Simulation summary

compound & system & theory & remark & result \\
\hline
amorphous gallium zinc oxide with an atomic Ga:Zn ratio of 2:1 & Ga atom (bonded to 4 O; 2.51 Å from the defect) at interstitial H (charge -1; as a hydroxyl; nearest metals Ga at 2.5 Å, Zn at 2.5 Å, Ga at 2.5 Å, Ga at 2.7 Å and Ga at 2.8 Å) & HSE06 on r²SCAN geometries & such values missed their lab check; a learned potential made the glass; metals trap two of the electrons & quadrupole coupling C_Q of ⁷¹Ga -9.9 MHz \\
amorphous In-Ga oxide (In:Ga = 1:5) & Ga atom (bonded to 4 O; 3.22 Å from the defect) at an O vacancy (charge +2; the missing O was bonded to 3 Ga; nearest metals Ga at 2.2 Å, Ga at 2.6 Å, Ga at 2.9 Å, Ga at 3.1 Å and Ga at 3.1 Å) & LAK on r²SCAN geometries & such values missed their lab check; a learned potential made the glass & quadrupole coupling C_Q of ⁷¹Ga 15.5 MHz \\
amorphous gallium zinc oxide with an atomic Ga:Zn ratio of 5:1 & Ga atom (bonded to 4 O; 3.99 Å from the defect) at an O vacancy (charge +2; the missing O was bonded to 3 Ga; nearest metals Ga at 1.9 Å, Ga at 2.2 Å, Ga at 2.3 Å, Ga at 3.0 Å and Ga at 3.5 Å) & r2SCAN & such values missed their lab check; a learned potential made the glass & quadrupole coupling C_Q of ⁷¹Ga -15.6 MHz; field-gradient asymmetry η 0.59 \\